Calculations on the asymmetric 43.2° grain boundary (5 -8 4)/(-10 -2 1) (Σ35) in fcc Ir with r2SCAN + Landauer transport (remark: this method missed its lab check; a form of nearly equal energy has another resistance) yield a specific resistance of 0.639 fΩ m², a mean electron reflection probability (incident from the (5 -8 4) grain) of 55.5 %, a mean electron reflection probability (incident from the (-10 -2 1) grain) of 56.8 % and a Landauer conductance per area of 0.8785 ×10¹⁵ S/m².

Calculations on the Σ51 (117)[1-10] symmetric tilt grain boundary in fcc Rh with PBEsol + Landauer transport (remark: the same calculation in r2SCAN missed its lab check) yield a specific resistance of 0.407 fΩ m², a mean electron reflection probability of 49.0 % and a Landauer conductance per area of 1.204 ×10¹⁵ S/m².

Calculations on the bcc Mo(110) / L12 Zr3Al(111) junction (stack given from the bottom up, 18/4 in-plane cell matching, maximum strain 2.3%, parallel close-packed rows) with LAK + Landauer transport (remark: the same calculation in r2SCAN missed its lab check on sharp joins of pure metals; an idealized interface) yield a specific resistance of 1.84 fΩ m², a mean electron reflection probability (incident from the lower Mo) of 71.8 %, a mean electron reflection probability (incident from the upper Zr3Al) of 41.4 % and a Landauer conductance per area of 0.3075 ×10¹⁵ S/m².

Calculations on the hcp Ru(0001) / 6 atomic planes of O-terminated rutile RuO2(100) / hcp Ru(0001) junction (bottom layer first, 12, 5 and 12 surface cells matched in that order, strain at most 3%, close-packed rows parallel) with r2SCAN + Landauer transport (remark: this method missed its lab check on sharp joins of pure metals; an idealized interface; a layer is distorted or partly rebuilt) yield a specific resistance of 1.81 fΩ m², a mean electron reflection probability of 75.6 % and a Landauer conductance per area of 0.4174 ×10¹⁵ S/m².

Calculations on the bcc W(110) / 45.8 O atoms per nm² / bcc W(110) junction (listed from the bottom up, close-packed rows parallel) with PBEsol + Landauer transport (remark: the same calculation in r2SCAN missed its lab check on sharp joins of pure metals; an idealized interface; a lower structure may exist) yield a specific resistance of 70.7 fΩ m², a mean electron reflection probability of 98.4 % and a Landauer conductance per area of 0.01392 ×10¹⁵ S/m².

With LAK + Landauer transport, we obtain for the asymmetric 45° grain boundary (11 -2 -9 -8)/(-3 10 -7 -12) in hcp Ru (remark: the same calculation in r2SCAN missed its lab check) a specific resistance of 0.742 fΩ m², a mean electron reflection probability (incident from the (11 -2 -9 -8) grain) of 53.4 %, a mean electron reflection probability (incident from the (-3 10 -7 -12) grain) of 56.5 % and a Landauer conductance per area of 0.7412 ×10¹⁵ S/m².

With PBEsol + Landauer transport, we obtain for the fcc Cu(111) junction with an S areal density of 7.5 × 10¹⁸ m⁻² between the two Cu leads (sequence given from the bottom, parallel close-packed rows, twinned leads) (remark: the same calculation in r2SCAN missed its lab check on sharp joins of pure metals; an idealized interface; a lower structure may exist) a specific resistance of 0.839 fΩ m², a mean electron reflection probability of 48.3 % and a Landauer conductance per area of 0.5762 ×10¹⁵ S/m².

Calculations on the Σ15 (5-12)[11-2] symmetric tilt grain boundary in bcc Mo with PBEsol + Landauer transport (remark: the same calculation in r2SCAN missed its lab check) yield a specific resistance of 0.874 fΩ m², a mean electron reflection probability of 52.4 % and a Landauer conductance per area of 0.5997 ×10¹⁵ S/m².

Calculations on aluminum replacing nickel at an asymmetric Σ27 (1 -4 1)/(-11 -4 5) grain boundary with 35.4° misorientation in CsCl-structured NiAl (energetically preferred among the arrangements tried, N_antisite/A = 3.83 nm⁻²) with r2SCAN + Landauer transport (remark: this method missed its lab check on pure metals' clean boundaries) yield a specific resistance of 0.928 fΩ m², a mean electron reflection probability (incident from the (1 -4 1) grain) of 47.9 %, a mean electron reflection probability (incident from the (-11 -4 5) grain) of 49.2 % and a Landauer conductance per area of 0.5230 ×10¹⁵ S/m².

Calculations on the (312) twin boundary of NiSi with the MnP structure with LAK + Landauer transport (remark: the same calculation in r2SCAN missed its lab check on pure metals' clean boundaries; a lower structure may exist) yield a specific resistance of 2.49 fΩ m², a mean electron reflection probability of 61.0 % and a Landauer conductance per area of 0.2447 ×10¹⁵ S/m².

With PBEsol + Landauer transport, we obtain for the Σ65 (740)[001] symmetric tilt grain boundary in fcc Al (remark: the same calculation in r2SCAN missed its lab check) a specific resistance of 0.363 fΩ m², a mean electron reflection probability of 35.0 % and a Landauer conductance per area of 0.9650 ×10¹⁵ S/m².

Calculations on the Σ31 (651)[-111] symmetric tilt grain boundary in CsCl-type RuAl with LAK + Landauer transport (remark: the same calculation in r2SCAN missed its lab check on pure metals' clean boundaries) yield a specific resistance of 0.613 fΩ m², a mean electron reflection probability of 45.5 % and a Landauer conductance per area of 0.7419 ×10¹⁵ S/m².

Calculations on the fcc Cu(111) / one sheet of h-BN / fcc Cu(111) junction (listed from the bottom up, strained by up to 0.3%, close-packed rows parallel, the two leads twinned, taking the sheet's zigzag rows) with PBEsol + Landauer transport (remark: the same calculation in r2SCAN missed its lab check on sharp joins of pure metals; an idealized interface) yield a specific resistance of 9.24 fΩ m², a mean electron reflection probability of 91.2 % and a Landauer conductance per area of 0.09873 ×10¹⁵ S/m².

With r2SCAN + Landauer transport, we obtain for the Σ21 (4-21)[11-2] symmetric tilt grain boundary in rock-salt TiC (remark: this method missed its lab check on pure metals' clean boundaries) a specific resistance of 12.4 fΩ m², a mean electron reflection probability of 80.0 % and a Landauer conductance per area of 0.06447 ×10¹⁵ S/m².

Calculations on the Si-rich antiphase boundary on (0 0 1) with displacement vector 1/3[0 0 1] in C11b MoSi2 with LAK + Landauer transport (remark: the same calculation in r2SCAN missed its lab check on pure metals' clean boundaries; sensitive to the cell, as the crystal has few channels) yield a specific resistance of 4.57 fΩ m², a mean electron reflection probability of 32.0 % and a Landauer conductance per area of 0.07005 ×10¹⁵ S/m².

Calculations on the CsCl-type RuAl(110) / C54 TiSi2(001) junction (bottom first and top last, 8:5 matched surface cells, strain ε_max = 1.1%, close-packed directions offset by 24° from each crystal to the one above, unit cell with a shortest and c longest) with PBEsol + Landauer transport (remark: the same calculation in r2SCAN missed its lab check on sharp joins of pure metals; an idealized interface) yield a specific resistance of 1.97 fΩ m², a mean electron reflection probability (incident from the lower RuAl) of 77.6 %, a mean electron reflection probability (incident from the upper TiSi2) of 42.2 % and a Landauer conductance per area of 0.3047 ×10¹⁵ S/m².

Calculations on the Σ11 (113)[1-10] symmetric tilt grain boundary in rock-salt TaC with LAK + Landauer transport (remark: the same calculation in r2SCAN missed its lab check on pure metals' clean boundaries) yield a specific resistance of 0.911 fΩ m², a mean electron reflection probability of 49.4 % and a Landauer conductance per area of 0.5425 ×10¹⁵ S/m².